DFT results

| Formula | Functional | Remark | Shortest bond from adsorbate Ir to surface Ir [Å] | Shortest bond from adsorbate C to surface Ir [Å] | Shortest bond from adsorbate H to surface Ir [Å] | Longest C-C bond length within the adsorbate [Å] | C-H bond length within the adsorbate [Å] | Longest Ir-C bond length within the adsorbate [Å] |
|---|---|---|---|---|---|---|---|---|
| Ir(CH₂CHCH₂)(CO)₃ adsorbed on the Ir(211) surface | rev-vdW-DF2 | some starts fell apart, so it may be short-lived | 2.72 | 1.95 | 1.83 | 1.49 | 1.21 | 2.17 |